Computed values

At the LAK on r²SCAN geometries level, a Zn atom (neighbours O at 1.98, 2.04, 2.09 and 2.14 Å; nearest metal Zn at 2.90 Å; 1.67 Å from the defect) at an O vacancy (charge +2; the missing O was bonded to 2 Ga and 1 Zn; nearest metals Zn at 1.7 Å, Ga at 2.6 Å, Ga at 2.8 Å, Ga at 3.6 Å and Ga at 3.7 Å) in low-density a-InGaZnO₄ model with ρ = 5.24 g·cm⁻³ (remark: such values missed their lab check; a learned potential made the glass; includes a lasting rearrangement of the glass; the sign means little, as η is near 1) shows a C_Q (e²qQ/h) of ⁶⁷Zn of -13.6 MHz and a η_Q of 0.95.